Simulation summary

We ran RPBE//rev-vdW-DF2 on the reaction MoOBr* → MoO* + Br* on Mo(321) (remark: this method puts whole depositions too far uphill) and found that its ΔE_rxn (species adsorbed separately) is -0.47 eV.
When a C atom (in C10H24MoN3; bonded to 3 H and N; one of 2 alike) of the adsorbed product of the step O-H* + Mo(NtBu)2(NMe2)2 → O-Mo(NtBu)2(NMe2)* + HNMe2 on hydroxylated α-Al₂O₃(0001) termination with 15.3 μ-OH/nm² (surface coverage 0.73 nm⁻²) is calculated with PBEsol ΔSCF on r²SCAN+rVV10 geometries (remark: its lab check passed, but had no case like this; the product may have lower forms), the C 1s XPS binding energy referred to the vacuum level of the surface before adsorption and calibrated to a single measured peak is 290.25 eV.
We ran TASK on r²SCAN geometries on GaN in the P63mc structure containing 6.1×10²⁰ tellurium impurities per cubic centimeter on 1.39% of the nitrogen lattice positions (periodic dopants in charge state q = 0, undoped lattice parameters from r2SCAN, w/o SOC) (remark: the same calculation in HSE06 missed its lab check) and found that its Fermi energy EF above the valence-band maximum (VBM) is 3.835 eV, its optical band gap widening is 0.980 eV, its optical m* for n-type carriers is 0.367 m₀ and its unscreened plasma frequency is 1.51 eV.
When a single O atom inserted into amorphous Ta₇₅Si₂₅ (average over simulation cells, zero-point energy not included) is calculated with PBEsol on rescaled r²SCAN geometries (remark: not checked against measurements; the glass itself settled at a site, which makes this unsure; a learned potential made the glass), the ΔE_sol per atom from triplet O₂(g) at the lowest-energy site is -4.03 eV.
We ran a mean-field microkinetic model on optB88-vdW//rev-vdW-DF2 (worse than guessing on published processes) on ruthenium thermal ALD on Ru(0001), metal precursor Ru(C5H5)2, co-reactant H₂ (doses: 10 Pa for 2 s then 100 Pa for 10 s, with 5 s purges) (remark: this model missed its lab check; the model has no sink for the precursor's carbon, so any that stays limits growth; no growth of Ru, with solid C favoured; that may be false, as this functional puts deposition too far uphill) and found that its net growth per cycle (GPC) of Ru at 100 °C is 0.00 atoms/nm², its net growth per cycle (GPC) of Ru at 200 °C is 0.00 atoms/nm² and its net growth per cycle (GPC) of Ru at 300 °C is 0.00 atoms/nm².
We ran ωB97M-V//ωB97X-D3(BJ) on the gas-phase dissociation Ru(cod)(CO)3⁺ → Ru(cod)(CO)2 + CO⁺ (cod: 1,5-cyclooctadiene) (remark: not checked against measurements) and found that its energy of dissociation at 0 K is 9.00 eV.
When the reaction HfCp(NMe2)3 → Hf(C5H5)(NMe2)2* + NMe2* (HfCp(NMe2)3 = (cyclopentadienyl)tris(dimethylamido)hafnium) at a full inhibitor layer of trimethoxy(phenyl)silane (bound by SiPh(OMe)3 → SiC9H13O3* + ½ H2; 1.3 per nm²) on bare W(110) (1.48 nm² cell, gas at 10 Pa) is calculated with transition-state theory on r²SCAN+rVV10 (remark: not checked against measurements; from a constrained structure, not a true saddle; with estimated vibrations), the log10 of the first-order pre-exponential factor for reaction of the adsorbed species in s⁻¹ at 250 °C is 8.2 and the log10 of the forward rate constant from the adsorbed state (s⁻¹) at 250 °C is -25.3.
We ran r2SCAN on an In atom (bonded to 5 O; 3.85 Å from the defect) at interstitial H (charge -1; as H on metal; nearest metals Ga at 1.6 Å, Ga at 2.0 Å, Ga at 2.8 Å, In at 3.2 Å and In at 3.2 Å) in amorphous In-Ga-O with In:Ga = 1:1 (remark: such values missed their lab check, which had only other elements; a learned potential made the glass; usually not the lowest form at this charge) and found that its ¹¹⁵In C_Q is 334 MHz and its asymmetry parameter η of the electric field gradient tensor is 0.85.
We ran LAK on r²SCAN geometries on an In atom (neighbours O at 2.10, 2.17, 2.21, 2.23, 2.28 and 2.31 Å; H at 2.30 Å; nearest metal Zn at 3.03 Å; 2.3 Å from the defect) at interstitial H (charge 0; as H on metal; nearest metals Zn at 1.7 Å, Zn at 1.8 Å, In at 2.3 Å, In at 2.7 Å and Zn at 3.5 Å) in amorphous In-Zn oxide (In:Zn = 1:2) (remark: a learned potential made the glass; this form is never the stable one in HSE06) and found that its s-orbital spin population in the atom's PAW sphere is -0.003 electrons, its spin-up minus spin-down p occupancy of the atom's PAW sphere is -0.002 electrons and its on-site d spin population (PAW sphere) is 0.001 electrons.
We ran r2SCAN on Hf₃Sb [I-4] (r2SCAN-optimized geometry) and found that its (ρ₀λ)_a, constant mean free path is 62.1 ×10⁻¹⁶ Ω m², its product of bulk resistivity and electron mean free path for current along c, with constant mean free path is 29.8 ×10⁻¹⁶ Ω m² and its ratio λ/⟨σ⟩ of mean free path to direction-averaged conductivity (constant λ) is 45.6 ×10⁻¹⁶ Ω m².
We ran scalar-relativistic CCSD(T) on the iridium–thallium neutral-atom pair in isolation (lowest state found, E(AB) − E(A) − E(B)) (remark: not checked against measurements; lacks spin-orbit coupling, which matters here) and found that its interatomic potential at 2.4 Å is -2.118 eV.
When a surface O atom (bonded to 3 Hf, and to W of the adsorbate; 1.1 Å below the adsorbate-free surface's top heavy atom) beside the adsorbed product of the step O-H* + WF6 → O-WF5* + HF on hydroxylated m-HfO₂(-111) slab with 2.3 singly coordinated and 2.3 bridge-bonded OH groups per nm² of surface (surface coverage 0.76 nm⁻²) is calculated with r²SCAN+rVV10 (remark: the product may have lower forms), the minimum bond distance r_min(O–Hf) is 2.24 Å, the longest O–Hf bond length is 2.41 Å and the O–W(ads) bond length is 1.98 Å.
When an O vacancy near the interface of monoclinic HfO2(001) on amorphous SiO2 (3.4 Å into the amorphous SiO2 from interface 1, at a site bonded to 2 Si) is calculated with HSE06 (remark: one site in one model; one charge is only metastable; this method missed its lab check; includes rebonding), the ε_vert(-1→0) − E_VBM(monoclinic HfO₂) is 3.94 eV, the lattice relaxation energy following the vertical -1 → 0 transition is 1.98 eV and the mass-weighted displacement ΔQ between charge states 0 and -1 is 7.7 amu^½ Å.
When an O atom (neighbours Ga at 1.83 Å (which has 3 O), Zn at 1.99 Å (4 O), Zn at 2.06 Å (4 O), Zn at 2.11 Å (4 O); 3.25 Å from the defect) at an O vacancy (charge +1; the missing O was bonded to 1 Ga and 3 Zn; nearest metals Ga at 1.8 Å, Zn at 2.3 Å, Zn at 2.3 Å, Zn at 2.4 Å and Zn at 3.5 Å) in amorphous Ga-Zn-O with Ga:Zn = 1:5 is calculated with HSE06 on r²SCAN geometries (remark: a learned potential made the glass; this form is never the stable one in HSE06), the s-orbital spin population in the atom's PAW sphere is 0.003 electrons and the spin-up minus spin-down p occupancy of the atom's PAW sphere is 0.038 electrons.
When the etch step (*Si)(*SiF)2SiF + HF(g) → (*Si)(*SiF)SiF2 + *SiHF (HF breaking the Si-Si chain bond) on Si(110), with one F on each top Si atom (1.25 nm² cell) is calculated with transition-state theory on r²SCAN+rVV10 (remark: this method missed its lab check on barriers), the log base 10 of the number of barrier crossings per second per open site from the gas at 25 °C and 1 Torr is -23.2, the log base 10 of the number of barrier crossings per second per open site from the gas at 250 °C and 1 Torr is -12.0, the log base 10 of the number of barrier crossings per second per open site from the gas at 600 °C and 1 Torr is -5.9, the log base 10 of the per-second reaction rate constant of the adsorbed species at 25 °C is -18.7, the log base 10 of the per-second reaction rate constant of the adsorbed species at 250 °C is -5.8 and the log base 10 of the per-second reaction rate constant of the adsorbed species at 600 °C is 1.1.
When a free-standing ZrO₂ slab (parent phase: tetragonal P42/nmc, orientation: (001), cation layers: 6) (Miller indices referred to a 3.6 × 3.6 × 5.2 Å cell, 2 HF adsorbed per 26 Å² surface cell on each side) is calculated with one-shot HSE06 on r²SCAN+rVV10 orbitals and geometries (remark: not checked against measurements), the bulk energy difference ΔE, parent phase minus monoclinic (P21/c) phase is 96.6 meV per cation.
When gas-phase dissociative attachment (e + MoH(CO)₄ → CO + MoH(CO)₃⁻) is calculated with CCSD(T)//ωB97X-D3(BJ) (remark: not checked against measurements), the 0 K thermochemical threshold energy is -1.64 eV.
We ran RPBE//rev-vdW-DF2 on the reaction Ir(MeCp)(chd)* + O* → Ir(cyclo[CH2CHCHCHCHCH])(MeCp)* + OH* on Ir(111) (chd: 1,3-cyclohexadiene) and found that its activation energy Ea (reference: reactants adsorbed separately) is 0.84 eV.
When the gas-phase ion-pair formation e⁻ + CuH(hfac) → Cu(hfac)⁺ + H⁻ + e⁻ (hfac: hexafluoroacetylacetonato) is calculated with r²SCAN-D4//ωB97X-D3(BJ) (remark: not checked against measurements), the 0 K thermochemical threshold energy is 9.81 eV.
We ran HSE06 on a pair made of a hydrogen interstitial and a hydrogen interstitial (Hᵢ–Hᵢ) in β-Ga₂O₃ [C2/m] (lowest-energy configuration for each charge state) (remark: the pair may not be bound; not checked against measurements) and found that its relaxation volume for q = +2, EF at the VBM is 6.3 Å^3, its relaxation volume in charge state +2 with the Fermi level at the conduction band minimum is 21.1 Å^3, its strain derivative of the defect formation energy, dE_f/dε, for biaxial tension in the (001) plane, q = +2, EF at the VBM is -83 meV/% and its slope of defect formation energy vs. tensile strain, uniaxial stress along [100], charge +2, Fermi level at the valence band edge is -37 meV/%.
We ran rev-vdW-DF2 on adsorbed CH₃C(NH)NH₂ on Co(0001) and found that its change in zero-point vibrational energy (ZPVE) upon adsorption is 0.04 eV, its net charge of the adsorbed species by Bader analysis is -0.34 e, its ΔWF on adsorption, 0.85 nm² per adsorbate is -1.45 eV and its top harmonic vibrational frequency of the adsorbed species is 3405 cm⁻¹.
We ran RPBE//r²SCAN+rVV10 on the reaction Hf(hfac)4* → Hf(hfac)4(g) at the added Hf atom (originally bonded to 6 F) on (100) surface of HfF₄ with one extra HfF₄ unit (periodic surface cell, 1.52 nm² in area) (remark: not checked against measurements; crowded by its periodic images) and found that its etch product desorption energy is -2.17 eV.
When a free-standing Hf₀.₅Zr₀.₅O₂ slab (parent phase: tetragonal P42/nmc, orientation: (001), cation layers: 6) (hkl for a 3.6 × 3.6 × 5.2 Å cell, Hf/Zr planes alternating, +1 O (peroxide) per face per 26 Å²) is calculated with one-shot HSE06 on r²SCAN+rVV10 orbitals and geometries (remark: this method missed its lab check; the k-mesh can miss a band edge), the ionisation energy I from bulk Ev (mean of top and bottom faces) is 8.92 eV.
We ran LDA on perovskite-type RbTaO₃ (stress-free, space group Pm-3m, pseudocubic axes a ≤ b ≤ c, single domain at 0 K and fixed strain) (remark: the same calculation in r2SCAN+rVV10 missed its lab check; a very soft mode makes the permittivity uncertain along one axis; functionals disagree over twofold along one direction; functionals disagree on whether it's polar; the soft mode is very sensitive to the pseudopotentials) and found that its minimum principal static relative permittivity is 930, its intermediate principal static dielectric constant is 1140 and its largest principal static dielectric constant is 1140.
We ran r²SCAN ΔSCF on r²SCAN+rVV10 geometries on a Cl atom (in Cl4Ta; bonded to Ta, and to 2 Ru of the surface) of reacted TaCl5 (split into Cl4Ta (on Al and Ru) and Cl (on Al and Ru)) on clean RuAl(110) surface (surface coverage 1.00 nm⁻²) (remark: its lab check passed, but had no case like this; other products may be lower) and found that its Cl 2p3/2 core-level binding energy relative to EF (calibrated against one experimental peak) is 198.71 eV.
We ran r2SCAN on an O atom (bonded to 1 In and 2 Ga; 3.08 Å from the defect) at interstitial H (charge +1; as a hydroxyl; nearest metals Zn at 2.5 Å, Ga at 2.5 Å, Zn at 2.5 Å, Ga at 2.7 Å and Zn at 3.0 Å) in a-InGaZnO₄ (low density, 5.53 g/cc) (remark: such values missed their lab check; a learned potential made the glass) and found that its ¹⁷O quadrupole coupling C_Q (eQV_zz/h) is 5.49 MHz and its asymmetry parameter η of the electric field gradient tensor is 0.46.
When the gas-phase reaction AlMe2(CF3) → AlMe2 + CF3 is calculated with PBE0-D3(BJ), the r(Al-C), leaving ligand, reactant geometry is 2.036 Å, the cumulative Wiberg-Mayer bond order of the leaving ligand to the remaining fragment is 0.71, the relaxed force constant (1/compliance constant) of the scissile bond is 194 N/m, the Q_Bader(L), L = leaving ligand, reactant geometry is -0.82 e and the unrelaxed electronic dissociation energy is 364 kJ/mol.
We ran r²SCAN+rVV10 on tetragonal (P42/nmc) ZrO2 with Se on 1.56% of the anion sites (Zr₃₂O₆₃Se supercell, cell shape and volume relaxed to zero stress) (remark: the tetragonal cell is distorted, and is tetragonal only on average; the cell is held, and may deform if free) and found that its effective frequency of the polar lattice vibrations is 113 cm⁻¹.
When charge-compensated La/Gd co-doped polar orthorhombic HfO₂ (Pca2_1) with La on 3.12% and Gd on 3.12% of cation sites and vacancies on 1.56% of O sites (fully relaxed Hf₃₀LaGdO₆₃ supercell, one special quasi-random structure) is calculated with PBEsol (remark: not checked against measurements), the unit-cell dimension a is 5.249 Å, the b-axis length is 5.037 Å and the c is 5.078 Å.
When CN adlayer on Si-terminated MnP-type RhSi(011) (b < a < c) (slab area 1.58 × 10⁻¹⁴ cm² per cell) is calculated with optB88-vdW//rev-vdW-DF2 (remark: not checked against measurements; the surface itself rearranges; at best metastable in rev-vdW-DF2), the average formation energy per adsorbate at a coverage of 11.4 nm⁻², relative to gas-phase CH₄, NH₃ and H₂ is 2.92 eV.
When tetrakis(dimethylamido)titanium adsorbed on a full inhibitor layer of bis(dimethylamino)dimethylsilane (bound by SiMe2(NMe2)2 + H* → SiC4H12N* + C2H7N; 2.1 per nm²), less one molecule per cell, on amorphous SiO₂ with 4.1 OH/nm² (1.45 nm² of surface per supercell) is calculated with HSE06-D3(BJ)//r²SCAN+rVV10 (remark: not checked against measurements; one patch of a glass that a learned potential made; the reference layer relaxed to a lower form; the slab has a lower form), the E_ads of the molecule (negative = bound) is -0.81 eV.
When Si on N's site in wurtzite AlN [P63mc] (charge +1, spin 1, about Cs symmetry, nucleus: N with 4 Al at 1.87 to 1.91 Å, 3.14 Å from the atom with the most spin, mean of 2 alike) is calculated with HSE06, the site-projected net spin of p character (PAW sphere) is 0.051 electrons.